DFT results

r2SCAN predicts that the (211) surface of Os3Si7 (space group Im-3m) has a work function of 4.87 eV.
LDA gives the (010) surface of scandium selenide (ScSe5) (space group Cmcm, orthorhombic) a work function of 5.68 eV.